First-principles data

Calculations on Ir-site Ni (Ni_Ir) in Hf₂MnIr (Fm3̄m) (1 out of 8) with r²SCAN (remark: doubtful) yield a net magnetic moment of the simulation cell (spin only) of 1.761 μB and a maximum site-projected spin moment of 0.870 μB. Calculations on Ni-site Cu (Cu_Ni) in CdI2-type nickel(IV) oxide (1 out of 9) with mBEEF yield a net magnetic moment of the simulation cell (spin only) of 1 μB and a maximum site-projected spin moment of 0.534 μB. Calculations on Au substituting for Mg in MgCdS2 (P-4m2) (1 in 8) with mBJ yield a net magnetic moment of the simulation cell (spin only) of 1 μB and a maximum site-projected spin moment of 0.337 μB. With HSEsol, we obtain for Nb-site Co (Co_Nb) in delta′-niobium(III) nitride (1 out of 24) a net magnetic moment of the simulation cell (spin only) of 3.317 μB and a maximum site-projected spin moment of 2.334 μB. Calculations on Ta-site Ge (Ge_Ta) in B-ditantalum pentoxide (1 out of 8) with r²SCAN yield a net magnetic moment of the simulation cell (spin only) of 1 μB and a maximum site-projected spin moment of 0.715 μB. Calculations on Al substituting for Co in Sr3CoPtO6 (R-3c) (1 in 4) with r²SCAN yield a net magnetic moment of the simulation cell (spin only) of 8 μB and a maximum site-projected spin moment of 2.431 μB. With PBEsol+SOC, we obtain for Sr-site W (W_Sr) in rocksalt strontium monoxide (1 out of 16) a net magnetic moment of the simulation cell (spin only) of 1.94 μB, a maximum site-projected spin moment of 1.553 μB and a maximum absolute site-resolved orbital moment m_orb of 0.102 μB. Calculations on Si-site Fe (Fe_Si) in HP3-silicon(IV) sulfide (25% Fe doping) with vdW-DF2 yield a net magnetic moment of the simulation cell (spin only) of 3.936 μB and a maximum site-projected spin moment of 2.818 μB. With MS-B86bl, we obtain for a neutral vacant I site (Va_I) in Cs₃Au₂I (P4/mmm) (supercell of 24 atoms) (remark: doubtful) a net magnetic moment of the simulation cell (spin only) of 0.330 μB and a maximum site-projected spin moment of 0.002 μB. With PBEsol+D3(BJ), we obtain for O-site Cl (Cl_O) (1-fold site) in a sheet of cupric sulfate (1 out of 16) (remark: not the ground state) a net magnetic moment of the simulation cell (spin only) of 3 μB and a maximum site-projected spin moment of 0.520 μB. Calculations on Y-site Pb (Pb_Y) in CaY₂O₄ (Fd3̄m) (1 out of 16) with r2SCAN+rVV10 yield a net magnetic moment of the simulation cell (spin only) of 1 μB and a maximum site-projected spin moment of 0.201 μB. With PBEsol+SOC, we obtain for a neutral vacant P site (Va_P) in B₆PAs₃Sb₂ (P3m1) (supercell of 48 atoms) a net magnetic moment of the simulation cell (spin only) of 1.001 μB and a maximum absolute site-resolved orbital moment m_orb of 0.000 μB. With HSE06, we obtain for P-site Si (Si_P) (site 3 of 3) in Al₃NP₂ (P4̄m2) (1 out of 16) (remark: doubtful) a net magnetic moment of the simulation cell (spin only) of 1 μB. Calculations on Ti-site Ag (Ag_Ti) (site 2 of 2) in La₄Ti₃O₁₂ (R3̄) (1 out of 6) with r2SCAN+rVV10 yield a net magnetic moment of the simulation cell (spin only) of 1 μB and a maximum site-projected spin moment of 0.568 μB. With optPBE-vdW, we obtain for Zn-site In (In_Zn) in Cs₂MnZnF₆ (Fm3̄m) (1 out of 4) a net magnetic moment of the simulation cell (spin only) of 19 μB and a maximum site-projected spin moment of 4.554 μB. With r²SCAN, we obtain for a neutral vacant H site (Va_H) (site 1 of 2) in K₄H₃Cl (Cmmm) (supercell of 48 atoms) a net magnetic moment of the simulation cell (spin only) of 1 μB and a maximum site-projected spin moment of 0.024 μB.